Calculated properties

At the r2SCAN meta-GGA level, Sr2MgAu2 [C2/m] shows an average net Bader charge per Sr atom of 1.31 e, an average net Bader charge per Mg atom of 1.33 e and an average net Bader charge per Au atom of -1.98 e.